Computed values

Formula & Space group & Method & Remark & ΔH$_{mix}$ relative to GdNi$_4$In (F$\bar{4}$3m) and GdPd$_4$In (F$\bar{4}$3m) [meV per atom] \\
\hline
GdNi2Pd2In & Imm2 & DFT (PBEsol) & doubtful: the cell and its end members may not have kept one structure & 2.323 \\